First-principles data

HSE06 ΔSCF on r2SCAN+rVV10 geometries gives an O atom (in C2HF3O2; bonded to C, and to Si of the surface) of reacted CF3COOH (turned into C3H4F3O2 (with CH3 from the slab, on Si)) on amorphous SiO2 with 2.1 OSiMe3 and 2.1 OH per nm² (coverage 0.69 per nm²) (remark: not checked against measurements; one small patch, and a learned potential made the glass; the surface is metastable, as it has a lower form; other products may be lower) an O 1s core-electron binding energy shift (ΔCEBE) relative to O bound to C in an isolated CF₃COOH molecule of -2.42 eV.